RhPd$_{3}$Sb$_{2}$ (Ibam) / r2SCAN / reflectance (450 nm): 47 % / reflectance (550 nm): 56 % / reflectance (633 nm): 59 % / reflectance (650 nm): 60 %
CrMn5Co2 (I4/mmm) / r2SCAN / reflectance (450 nm): 55 % / reflectance (550 nm): 52 % / reflectance (633 nm): 53 % / reflectance (650 nm): 53 %